{"compound": "S1 Se1 Sn1", "system": "two-dimensional structure", "method": "HSE03", "electron affinity [eV]": 5.1}
{"compound": "CuF2", "system": "sheet", "method": "rSCAN", "electron affinity [eV]": 6.4}
{"compound": "tin dioxide", "system": "two-dimensional structure", "method": "r²SCAN", "electron affinity [eV]": 5.4}
{"compound": "manganese(II) iodide", "system": "two-dimensional structure, -1% uniaxial strain along the shortest lattice vector", "method": "PBEsol", "electron affinity [eV]": 4.2}
{"compound": "gallium(II) sulfide", "system": "two-dimensional structure, +0.8% uniaxial strain along the shortest lattice vector", "method": "SCAN", "electron affinity [eV]": 3.5}
{"compound": "S4 Sn1 Zr1", "system": "two-dimensional structure, same cell size and shape as ZrSnSe4", "method": "PBE", "electron affinity [eV]": 6.3}
{"compound": "Ga1 In1 Te2", "system": "two-dimensional structure", "method": "r²SCAN", "electron affinity [eV]": 3.8}
{"compound": "Sb2SeTe2", "system": "sheet", "method": "PBEsol", "remark": "doubtful", "electron affinity [eV]": 4.2}
{"compound": "Pt2 S1 Se3", "system": "two-dimensional structure, under an in-plane biaxial strain of +2.4%", "method": "r²SCAN", "remark": "doubtful", "electron affinity [eV]": 4.8}
{"compound": "Mg1 O2 Sn1", "system": "two-dimensional structure, -3% uniaxial strain along the shortest lattice vector", "method": "r²SCAN", "remark": "doubtful", "electron affinity [eV]": 0.9}
{"compound": "WS2", "system": "sheet, -0.75% biaxial strain in its plane", "method": "HSE06", "electron affinity [eV]": 3.7}
{"compound": "tin selenide", "system": "two-dimensional structure, under an in-plane biaxial strain of +2%", "method": "HSE03", "remark": "doubtful: the k-points may have missed a band edge, or a crossing of bands", "electron affinity [eV]": 3.4}
{"compound": "Ge1 O2 Sn1", "system": "two-dimensional structure", "method": "rev-vdW-DF2", "electron affinity [eV]": 4.0}
{"compound": "boron nitride", "system": "two-dimensional structure", "method": "PBE", "electron affinity [eV]": 1.1}
{"compound": "Mo1 S4 W1", "system": "two-dimensional structure", "method": "revPBE+SOC", "electron affinity [eV]": 4.1}
{"compound": "gallium phosphide", "system": "two-dimensional structure", "method": "LAK", "electron affinity [eV]": 3.6}
{"compound": "PtTe2", "system": "sheet, +4% biaxial strain in its plane", "method": "HSE06@PBE", "electron affinity [eV]": 4.1}
{"compound": "P", "system": "sheet", "method": "PBE", "electron affinity [eV]": 4.2}
{"compound": "tungsten ditelluride", "system": "two-dimensional structure", "method": "HSEsol", "electron affinity [eV]": 3.7}
{"compound": "BiTeI", "system": "sheet", "method": "LDA", "remark": "doubtful", "electron affinity [eV]": 4.1}
{"compound": "Bi5SbS9", "system": "sheet, +1% biaxial strain in its plane", "method": "PBE", "electron affinity [eV]": 5.4}
{"compound": "S3 Se1 Sn2", "system": "two-dimensional structure", "method": "PBEsol", "remark": "doubtful", "electron affinity [eV]": 5.4}
{"compound": "Mo1 O6 Te1", "system": "two-dimensional structure", "method": "PBEsol", "remark": "doubtful", "electron affinity [eV]": 8.0}
{"compound": "AuHO2", "system": "sheet, -0.75% uniaxial strain along a shortest lattice vector", "method": "LDA", "remark": "doubtful", "electron affinity [eV]": 4.9}